{"formula": "Ba3Cu6Ga5", "sg": "Immm", "xc": "r2SCAN meta-GGA", "Ba 5p electron count per atom (filled states)": 5.9, "DOS-weighted average of E − EF over occupied Ba 5p states [eV]": -13.68, "Cu 3d electron count per atom (filled states)": 9.7, "DOS-weighted average of E − EF over occupied Cu 3d states [eV]": -3.14, "Ga 4s electron count per atom (filled states)": 1.5, "DOS-weighted average of E − EF over occupied Ga 4s states [eV]": -5.97}
{"formula": "K3Ce2ZrSe6", "sg": "C2/m, monoclinic", "xc": "HSE06 hybrid DFT", "computed bandgap energy [eV]": 0.61}
{"formula": "Mg2Ni2PtZn5", "sg": "P4/mbm", "xc": "r2SCAN meta-GGA", "NN Ni–Zn separation [Å]": 2.38, "NN Mg–Ni separation [Å]": 2.53, "NN Pt–Zn separation [Å]": 2.67}
{"formula": "Cr3SeBr7", "sg": "P3m1, trigonal", "xc": "r²SCAN+U+rVV10", "spin splitting between the valence band edges [eV]": 0.15, "E_CBM(opposite spin) − E_CBM [eV]": 1.26}
{"formula": "ordered Ba0.5Sr0.5As", "sg": "Cm, monoclinic", "xc": "r²SCAN+rVV10", "electric field gradient Vzz at Ba [×10²¹ V/m²]": 7.90, "EFG asymmetry parameter η at the Ba site": 0.06, "magnitude of e²qQ/h at the Ba site [MHz]": 45.1, "highest nuclear quadrupole resonance frequency of barium [MHz]": 22.5, "electric field gradient Vzz at Sr [×10²¹ V/m²]": 2.78, "EFG asymmetry parameter η at the Sr site": 0.80}
{"formula": "CrBr2", "sg": "C2/m", "xc": "r²SCAN+U+rVV10", "stiffness coefficient c11 [GPa]": 32.0, "stiffness coefficient c12 [GPa]": 12.3, "stiffness coefficient c13 [GPa]": 8.7, "stiffness coefficient c22 [GPa]": 85.1, "stiffness coefficient c23 [GPa]": 10.0, "stiffness coefficient c33 [GPa]": 24.2}
{"formula": "NbMoMn4", "sg": "F-43m, cubic", "xc": "r2SCAN meta-GGA", "volume-normalized absorption cross section of a small nanosphere in water (400–700 nm) [μm²/μm³]": 9.8, "volume-normalized absorption cross section of a small nanosphere in water (700–1350 nm) [μm²/μm³]": 3.3}
{"formula": "In2GeIBrCl2", "sg": "I4mm, tetragonal", "xc": "r²SCAN+rVV10 shifted to the HSE06 gap", "index of refraction at 589 nm for light polarized perpendicular to the c-axis": 2.99, "index of refraction for c-polarized light (589 nm)": 3.01}